Simulation summary

1. orthorhombic thallium chromium oxide TlCrO3 (space group Pnma, orthorhombic), (010) surface, terminated by O over Cr and, on the other side, terminated by TlO over O: r²SCAN+U mean E_surf 1.35 J/m2, half the trace of the mean surface stress tensor (tensile positive) 1.4 N/m
2. tetragonal La-Ir-Pd compound La8Ir5Pd (space group I-4, tetragonal), (100) surface, terminated by IrPd over 2 La and, on the other side, terminated by 2 La over Ir: r2SCAN meta-GGA mean E_surf 0.97 J/m2, half the trace of the mean surface stress tensor (tensile positive) 1.0 N/m
3. Ca2Rh5B4 (space group Fmmm), (001) surface, ending in 2 Rh over Ca and, on the other side, ending in Ca over 2 B: r2SCAN meta-GGA mean E_surf 2.38 J/m2, half the trace of the mean surface stress tensor (tensile positive) 1.1 N/m
4. tetragonal Ta-Nb-Mn compound TaNb2Mn3 (space group P4/mmm, tetragonal), (001) surface, terminated by Nb over Mn and Nb and, on the other side, terminated by Mn over Ta: r2SCAN meta-GGA mean E_surf 3.63 J/m2, half the trace of the mean surface stress tensor (tensile positive) 2.6 N/m
5. Mg2Ga (space group P-62c), (10-11) surface, ending in half a plane of Mg over Mg and Ga: r2SCAN meta-GGA mean E_surf 0.80 J/m2, half the trace of the mean surface stress tensor (tensile positive) 0.7 N/m
6. tetragonal barium scandium oxide Ba4Sc3O10 (space group I4/mmm, tetragonal), (101) surface, terminated by Ba over O, Ba, O, Ba and O and, on the other side, terminated by O over Ba and O: r2SCAN meta-GGA mean E_surf 0.86 J/m2, half the trace of the mean surface stress tensor (tensile positive) 0.4 N/m
7. monoclinic Zn2Ge2AsP3 (space group C2, monoclinic), (11-1) surface, terminated by ZnGeAsP over ZnGeP2 and, on the other side, terminated by ZnGeP2 over ZnGeAsP: r2SCAN meta-GGA mean E_surf 0.83 J/m2, E_CBM − ESS (lowest unoccupied surface state) 0.70 eV, half the trace of the mean surface stress tensor (tensile positive) 0.7 N/m
8. trigonal magnesium cadmium sulfide Mg4CdS5 (space group P3m1, trigonal), (10-10) surface, terminated by Mg5S5 over Mg3Cd2S5 and, on the other side, terminated by Mg3Cd2S5 over Mg5S5: r2SCAN meta-GGA mean E_surf 0.59 J/m2, energy of occupied surface states above the valence band maximum 0.22 eV, half the trace of the mean surface stress tensor (tensile positive) -0.2 N/m
9. cubic RuSeS (space group P213, cubic), (111) surface, terminated by 3 Se over S and, on the other side, terminated by 3 S over Se: r2SCAN meta-GGA mean E_surf 1.56 J/m2, half the trace of the mean surface stress tensor (tensile positive) 1.6 N/m
10. cubic Ti-Ni-Al compound Ti6Ni7Al16 (space group Fm-3m, cubic), (100) surface, terminated by 4 Al over Ti and, on the other side, terminated by 4 Al over Ti4Ni3: r2SCAN meta-GGA mean E_surf 2.12 J/m2, half the trace of the mean surface stress tensor (tensile positive) 1.1 N/m
11. cubic Sr-La-Pd compound SrLaPd4 (space group F-43m, cubic), (111) surface, terminated by a half-occupied layer of Sr over 3 Pd and, on the other side, terminated by a half-occupied layer of Sr over Pd: r2SCAN meta-GGA mean E_surf 1.04 J/m2, half the trace of the mean surface stress tensor (tensile positive) 1.9 N/m
12. rhombohedral Sb8S9 (space group R-3m, rhombohedral), (0001) surface, terminated by Sb over Sb and, on the other side, terminated by S over Sb, S, Sb, S, S, Sb, S, Sb, S and S: r²SCAN+rVV10 mean E_surf 0.16 J/m2, cleavage energy Ecl 19.8 meV/Å², half the trace of the mean surface stress tensor (tensile positive) 0.6 N/m
13. trigonal barium scandium tantalum oxide Ba3Sc2TaO9 (space group P-3m1, trigonal), (01-11) surface, terminated by Ba3O3 over Sc2TaO6 and, on the other side, terminated by Sc2TaO6 over Ba3O3: r2SCAN meta-GGA mean E_surf 1.08 J/m2, half the trace of the mean surface stress tensor (tensile positive) 2.0 N/m
14. tetragonal Cu3SiO4 (space group I-42m, tetragonal), (114) surface, terminated by a half-occupied layer of Cu over CuSiO and, on the other side, terminated by a half-occupied layer of Cu over 2 O: r2SCAN meta-GGA mean E_surf 0.84 J/m2, half the trace of the mean surface stress tensor (tensile positive) 0.4 N/m
15. tetragonal neodymium rhodium phosphide NdRh2P2 (space group P4/nmm, tetragonal), (001) surface, terminated by a half-occupied layer of P over Nd and, on the other side, terminated by a half-occupied layer of P over 2 Rh: r2SCAN meta-GGA mean E_surf 1.49 J/m2, half the trace of the mean surface stress tensor (tensile positive) -0.2 N/m
16. cubic Ti-Fe-Ir-In compound TiFeIrIn (space group F-43m, cubic), (111) surface, terminated by Fe over In and, on the other side, terminated by Ti over Ir: r2SCAN meta-GGA mean E_surf 1.79 J/m2, half the trace of the mean surface stress tensor (tensile positive) -0.8 N/m
17. hexagonal strontium copper silver arsenide Sr2CuAgAs2 (space group P-6m2, hexagonal), (0001) surface, terminated by a half-occupied layer of Sr over CuAs and, on the other side, terminated by a half-occupied layer of Sr over AgAs: r2SCAN meta-GGA (remark: The ionisation energy lies outside the usual range, so it may be wrong) mean E_surf 0.98 J/m2, half the trace of the mean surface stress tensor (tensile positive) 0.3 N/m
18. orthorhombic scandium chromium germanide ScCr6Ge6 (space group Amm2, orthorhombic), (011) surface, terminated by 2 Ge over Sc and, on the other side, terminated by 2 Ge over 2 Cr: r2SCAN meta-GGA mean E_surf 1.31 J/m2, half the trace of the mean surface stress tensor (tensile positive) 0.1 N/m
19. rhombohedral strontium ruthenium oxide Sr3RuO6 (space group R-3, rhombohedral), (11-20) surface, terminated by SrO (out of SrO2) over SrO2 and 2 O and, on the other side, terminated by O (out of SrO2) over 2 Sr, SrO2 and SrO2: r2SCAN meta-GGA mean E_surf 0.80 J/m2, half the trace of the mean surface stress tensor (tensile positive) 0.3 N/m
20. tetragonal Zr4GeP (space group P4/mcc, tetragonal), (100) surface, terminated by Zr over Ge and, on the other side, terminated by Zr over P: r2SCAN meta-GGA mean E_surf 2.44 J/m2, half the trace of the mean surface stress tensor (tensile positive) 0.7 N/m
21. cubic CaTa2O6, (100) surface, terminated by a half-occupied layer of CaO2 over O: r2SCAN meta-GGA mean E_surf 1.20 J/m2, energy of occupied surface states above the valence band maximum 0.12 eV, half the trace of the mean surface stress tensor (tensile positive) 1.7 N/m
22. Ta4CN3 (space group Pm-3m), (111) surface, ending in 4 Ta over CN3 and, on the other side, ending in CN3 over 4 Ta: r2SCAN meta-GGA mean E_surf 2.16 J/m2, half the trace of the mean surface stress tensor (tensile positive) 0.5 N/m
23. orthorhombic magnesium palladium platinum oxide MgPd2PtO6 (space group Cmmm, orthorhombic), (110) surface, terminated by O over PdPt and, on the other side, terminated by O over O and MgPd: r2SCAN meta-GGA mean E_surf 1.92 J/m2, half the trace of the mean surface stress tensor (tensile positive) 3.1 N/m
24. tetragonal Ba-Pd-In-Sn compound Ba2Pd4In3Sn (space group P-4m2, tetragonal), (001) surface, terminated by Pd over InSn and, on the other side, terminated by Ba over In: r2SCAN meta-GGA mean E_surf 0.86 J/m2, half the trace of the mean surface stress tensor (tensile positive) -0.6 N/m
25. tetragonal Ga2SbAs (space group I-42d, tetragonal), (101) surface, terminated by a half-occupied layer of Sb over Ga: r²SCAN+rVV10 mean E_surf 0.94 J/m2, half the trace of the mean surface stress tensor (tensile positive) 1.3 N/m
26. orthorhombic vanadium carbide V4C3 (space group Cmmm, orthorhombic), (110) surface, terminated by C over 2 V and, on the other side, terminated by 2 V over 2 C: r2SCAN meta-GGA mean E_surf 3.37 J/m2, half the trace of the mean surface stress tensor (tensile positive) 0.1 N/m
27. tetragonal Nd-Cu-Al compound NdCu4Al8 (space group I4/mmm, tetragonal), (100) surface, terminated by Al over Al and 4 Cu and, on the other side, terminated by NdAl4 over Al: r2SCAN meta-GGA mean E_surf 1.09 J/m2, half the trace of the mean surface stress tensor (tensile positive) 2.3 N/m
28. tetragonal Mn5GeB2 (space group I4/mcm, tetragonal), (110) surface, terminated by a half-occupied layer of B over 2 Mn and, on the other side, terminated by a half-occupied layer of B over Mn4B2: r2SCAN meta-GGA mean E_surf 2.14 J/m2, half the trace of the mean surface stress tensor (tensile positive) 0.7 N/m
29. monoclinic Cu2Al2SeS3 (space group C2, monoclinic), (001) surface, terminated by S over Al and, on the other side, terminated by Cu over Se: r2SCAN meta-GGA mean E_surf 0.56 J/m2, E_CBM − ESS (lowest unoccupied surface state) 0.10 eV, half the trace of the mean surface stress tensor (tensile positive) 0.1 N/m
30. AgIn3As2Se2 (space group P-4m2), (100) surface, ending in In2AsSe over AgInAsSe and, on the other side, ending in AgInAsSe over In2AsSe: r²SCAN+rVV10 mean E_surf 0.63 J/m2, half the trace of the mean surface stress tensor (tensile positive) 0.4 N/m
31. monoclinic Sr-Ca-Ag compound Sr2Ca3Ag2 (space group C2/m, monoclinic), (100) surface, terminated by Ca over Ca and SrAg and, on the other side, terminated by Ca over SrAg: r2SCAN meta-GGA mean E_surf 0.50 J/m2, half the trace of the mean surface stress tensor (tensile positive) 0.4 N/m
32. hexagonal thulium cobalt boride TmCo3B2 (space group P6/mmm, hexagonal), (10-10) surface, terminated by B over 2 Co and, on the other side, terminated by TmCo over B: r2SCAN meta-GGA mean E_surf 2.65 J/m2, half the trace of the mean surface stress tensor (tensile positive) 0.4 N/m